Within SevenNet-0 (machine-learned potential), a neutral platinum vacancy (site 4 of 5) in MoCoPt<sub>14</sub> in No. 123 (32-atom cell, from the pure elements) is found to have a formation energy of 1.06 eV.

A neutral copper-on-magnesium antisite in SrMgCu<sub>2</sub>Si<sub>2</sub> in No. 164 (24-atom cell, from the pure elements) was studied in GGA-PBEsol, where its formation energy equals 0.67 eV.